Simulation summary

At the HISS level, H interstitial near SiO2 on both polar faces of GaN (5.0 Å into the GaN from interface 1, the Ga face, (0001), of GaN against SiO2, bonded to 1 N at charge +1, bonded to 3 Ga at charge -1) (remark: one site in one model; shallow levels aren't counted) shows a preferred charge state in the p-type limit (Fermi level at the GaN VBM) of 1 e and a stable charge state at the CBM of GaN of -1 e.